Simulation summary

At the DFT (LDA) level, a neutral missing Hf atom (VHf) (site 3 of 3) in Hf3Zr2CN4 [#160] (30-atom supercell, elemental reference states) (remark: doubtful: it includes the strain energy of another functional's geometry) shows a defect formation energy of 4.0 eV.